{"formula": "bare Mo(110)", "case": "N atom (in C10H24MoN3; bonded to C and Mo, and to 2 Mo of the surface; one of 2 alike) of reacted Mo(NtBu)2(NMe2)2 (split into C10H24MoN3 (on Mo) and C2H6N (on Mo)), coverage 0.65 per nm²", "xc": "PBEsol ΔSCF on r2SCAN+rVV10 geometries", "remark": "its lab check passed, but had no case like this; other products may be lower", "Fermi-referenced N 1s XPS binding energy calibrated to a single measured peak [eV]": 397.84}
{"formula": "gas-phase reaction Ru(EtCp)(dmpd) → Ru(EtCp) + dmpd", "case": "dmpd: 2,4-dimethylpentadienyl", "xc": "ωB97M(2)//PBE0-D3(BJ)", "remark": "not checked against measurements; far from the other functionals", "bond dissociation energy at 298 K (as an enthalpy) [kJ mol⁻¹]": 561.2}
{"formula": "amorphous GaZnO_x (Ga/Zn = 5/1)", "case": "Ga atom (neighbours O at 1.90, 1.90, 1.94, 1.95 and 2.00 Å; nearest metal Ga at 2.98 Å; 4.97 Å from the defect) at an O vacancy (charge +1; the missing O was bonded to 1 Ga and 2 Zn; nearest metals Ga at 1.9 Å, Zn at 2.3 Å, Zn at 2.5 Å, Ga at 3.3 Å and Ga at 3.5 Å)", "xc": "HSE06 on r2SCAN geometries", "remark": "a learned potential made the glass; this form is never the stable one in HSE06", "spin-up minus spin-down s-electron count in the atomic PAW sphere [electrons]": 0.004, "p-projected spin density integrated over the atomic PAW sphere [electrons]": 0.003, "d-projected spin population within the atomic PAW sphere [electrons]": 0.001}
{"formula": "gaseous CrOCl3", "case": "name: trichlorooxochromium", "xc": "ωB97X-D3(BJ)", "Cr–O distance [Å]": 1.511, "minimum Cr–Cl distance between central atom and ligand [Å]": 2.102, "longest Cr–Cl distance from the central atom to a ligand [Å]": 2.117, "narrowest Cl–Cr–Cl angle [degrees]": 104, "maximum Cl–Cr–Cl valence angle [degrees]": 115, "Cl-Cr-O bond angle (min.) [degrees]": 105}
{"formula": "gaseous Sn(acnac)2", "case": "acnac: 4-methylamino-3-penten-2-onato", "xc": "PBE0-D3(BJ)", "μ [D]": 4.01, "HOMO energy level [eV]": -5.98, "theoretical H-L gap [eV]": 5.12, "zero-point energy (ZPE) [kJ mol⁻¹]": 805.7, "absolute entropy at 298 K (standard state) [J/(mol K)]": 605, "harmonic wavenumber of the most intense infrared absorption [cm⁻¹]": 1576}
{"formula": "solid Ti(C16H34N2O2)(OiPr)2 (C16H34N2O2 has SMILES CN(CCN(C)CC([O-])C(C)(C)C)CC([O-])C(C)(C)C)", "case": "P-1 molecular crystal with 2 formula units in the primitive unit cell", "xc": "rev-vdW-DF2", "density [g cm⁻³]": 1.169}
{"formula": "SiHCl3* -> SiCl3* + H* on RhSi(011) with the MnP structure, Si-terminated, in the b < a < c setting", "xc": "harmonic transition-state theory on RPBE//rev-vdW-DF2", "remark": "the reactant is unbound in this method, so this means little", "log10 of the forward rate constant in s⁻¹ at 200 °C": 10.7, "log10 of the forward rate constant in s⁻¹ at 300 °C": 10.9, "log10 of the forward rate constant in s⁻¹ at 400 °C": 11.1}
{"formula": "surface reaction Al(CH3)2Cl2* + NiCl* ⟶ Al(CH3)Cl2* + Ni(CH3)Cl* on the Al/Ni-terminated NiAl(110) slab", "xc": "harmonic transition-state theory on rev-vdW-DF2", "remark": "this method missed its lab check on barriers; only an estimate, as no saddle converged", "log10 of the forward rate constant in s⁻¹ at 200 °C, per site at unit coverages": 3.8, "log10 of the forward rate constant in s⁻¹ at 300 °C, per site at unit coverages": 5.2, "log10 of the forward rate constant in s⁻¹ at 400 °C, per site at unit coverages": 6.2, "log10 of the reverse reaction rate per site in s⁻¹ at unit coverages and 300 °C": -0.1}
{"formula": "w-Al0.67Sc0.33N with Zn at 18.8% of the metal sites and charge-balancing vacancies at 6.25% of the N sites", "case": "cell relaxed to zero stress, single Al23Sc16Zn9N45 SQS, all units switched together via the layered hexagonal phase", "xc": "DFT-LDA", "remark": "not checked against measurements", "switching barrier E_b [meV per formula unit]": 23.8, "reaction energy of polarization switching, E_final − E_initial, without dopant rearrangement [meV per formula unit]": 2.3}
{"formula": "gaseous Ti(C5Me5)", "case": "name: (pentamethylcyclopentadienyl)titanium", "xc": "PBE0-D3(BJ)//ωB97X-D3(BJ)", "remark": "not checked against measurements; a ground state's spin is unsure", "vertical ionisation energy (VIE) [eV]": 5.18, "ionization energy (adiabatic) [eV]": 5.11, "vertical electron affinity EA_v [eV]": 0.29, "adiabatic electron affinity [eV]": 0.34, "vertical electron detachment energy of the anion [eV]": 0.36}
{"formula": "free-standing GeO2(110) thin film (rutile, P42/mnm, 4 cation layers)", "case": "nothing adsorbed on either face", "xc": "one-shot HSE06 on r2SCAN+rVV10 orbitals and geometries", "remark": "not checked against measurements; the k-mesh can miss a band edge", "mean electron affinity χ of the two faces, referenced to the bulk conduction band minimum [eV]": 5.76}
{"formula": "theta-copper dialuminide", "case": "W_Al defect", "xc": "r2SCAN meta-GGA", "remark": "not checked against measurements", "trace of the relaxation volume tensor [Å3]": -2.7, "strain derivative of the formation energy under tensile biaxial strain in the (001) plane [meV/%]": 0, "strain derivative of the defect formation energy under uniaxial tension along [100] [meV/%]": 0}